DFT results

Q: What does DFT-r2SCAN give for a (010)-oriented surface of RbSbF3Br in P-1 (d_slab = 6.8 Å)?
A: The ionization potential is 6.18 eV.